formula	symmetry	case	theory	remark	²⁹Si isotropic hyperfine coupling constant [MHz]	b(²⁹Si) (A∥ = a + 2b) [MHz]
diamond cubic silicon	Fd-3m, no. 227	complex formed by the fluorine interstitial and an arsenic substitutional, charge +1, spin 1/2, about Cs symmetry, nucleus: Si with 4 Si at 2.34 to 2.35 Å, 5.59 Å from the atom with the most spin	HSE	this charge is never the stable one; probably depends on the cell's size; the isotropic part lacks core polarization	-19.6	-1.15